Calculated properties

When Na2(BF4)(BH4) in C2 is calculated with HSE, the calculated band gap is 7.87 eV.